Calculated properties

With r2SCAN meta-GGA, we obtain for triclinic Pd5Ag2Au4 (space group P-1, triclinic) a formation energy from the elements of -0.1 eV/atom.
With r2SCAN+rVV10, we obtain for orthorhombic Cs2CdZnSb2 (space group Ibam, orthorhombic) a formation energy from the elements of -0.5 eV/atom.
With r2SCAN+rVV10, we obtain for monoclinic TlBa6I5 (space group C2/m, monoclinic) a formation energy from the elements of -1.5 eV/atom.
With r2SCAN+U, we obtain for NaEuCu2F8 (space group I422) a formation energy from the elements of -2.8 eV/atom.
With r2SCAN meta-GGA, we obtain for triclinic Zn3Sn (space group P-1, triclinic) a formation energy from the elements of 0.1 eV/atom.
Calculations on tetragonal NbCu2Zn3 (space group P4/mmm, tetragonal) with r2SCAN meta-GGA yield a formation energy from the elements of -0.1 eV/atom.
Calculations on orthorhombic TaNbAu4 (space group Cmmm, orthorhombic) with r2SCAN meta-GGA yield a formation energy from the elements of -0.1 eV/atom.
With r2SCAN meta-GGA, we obtain for rhombohedral zinc(II) sulfide (space group R3m, rhombohedral) a formation energy from the elements of -1.0 eV/atom. Experiment gives ZnS (zinc blende, F-43m) a formation enthalpy of -49.2 kcal/mol (298 K).
With r2SCAN meta-GGA, we obtain for monoclinic Cs3AcF7 (space group Cm, monoclinic) a formation energy from the elements of -3.2 eV/atom.
With r2SCAN meta-GGA, we obtain for orthorhombic Ti2GaAl5 (space group Pbam, orthorhombic) a formation energy from the elements of -0.4 eV/atom.
Calculations on rhombohedral Y3Rh7Pt2 (space group R-3m, rhombohedral) with r2SCAN meta-GGA yield a formation energy from the elements of -0.7 eV/atom.
Calculations on rhombohedral Rh3Pd2 (space group R-3m, rhombohedral) with r2SCAN meta-GGA yield a formation energy from the elements of 0.0 eV/atom.
With r2SCAN+U+rVV10, we obtain for Na2MnGeBr6 (space group R3) a formation energy from the elements of -1.2 eV/atom.
Calculations on Ti4Ta2Nb (space group P-1) with r2SCAN meta-GGA yield a formation energy from the elements of 0.1 eV/atom.
With r2SCAN meta-GGA, we obtain for Ti2IrPt (space group Cmmm) a formation energy from the elements of -0.9 eV/atom.
Calculations on monoclinic antimony tritelluride (space group C2/m, monoclinic) with r2SCAN+rVV10 yield a formation energy from the elements of -0.1 eV/atom. When Sb2Te3 (rhombohedral, R-3m) is measured, the formation enthalpy is -56.5 kJ/mol, or -0.117 eV/atom (298 K).